AM05 gives Pb₆S₅Te in C2/m (remark: doubtful) a hole conductivity effective mass (directional harmonic mean) of 0.133 mₑ.